According to r²SCAN+U+rVV10, Y3CuO6 (P-1) has a magnetic moment of 0.0 μ_B/atom.
According to r²SCAN+rVV10, Lu2YScC3 (P2221) has a magnetic moment of 0.0 μ_B/atom.
According to r2SCAN, CoIrGe2 (#31) has a magnetic moment of 0.0 μ_B/atom.
At the r²SCAN+rVV10 level, LuY3S6 (#11) shows a magnetic moment of 0.0 μ_B/atom.
According to r2SCAN, Nb6Si7As5 (P4mm) has a magnetic moment of 0.0 μ_B/atom.
At the r2SCAN level, Th16Au15In16 (#217) shows a magnetic moment of 0.0 μ_B/atom.
According to r²SCAN+rVV10, Na16Hg3Te8 (#123) has a magnetic moment of 0.0 μ_B/atom.
According to r2SCAN, Ti3Re23Si3 (#160) has a magnetic moment of 0.0 μ_B/atom.
According to r2SCAN, YBiAl2O6 (Pmc21) has a magnetic moment of 0.0 μ_B/atom.
According to HSE06, Mg3Zn5Pt4O16 (#10) has a magnetic moment of 0.0 μ_B/atom.
According to HSE06, PdThOTe (#129) has a magnetic moment of 0.0 μ_B/atom.
At the r²SCAN+U+rVV10 level, Cu4O3 (#141) shows a magnetic moment of 0.0 μ_B/atom.
According to HSE06, Cu12Zn6Ge5TeSe24 (#5) has a magnetic moment of 0.0 μ_B/atom.
At the r²SCAN+rVV10 level, hafnium diantimonide (#129) shows a magnetic moment of 0.0 μ_B/atom.
According to HSE06, BaTa2O6 (Fm-3m) has a magnetic moment of 0.0 μ_B/atom.
According to r²SCAN+rVV10, Mg2CdO3 (#164) has a magnetic moment of 0.0 μ_B/atom.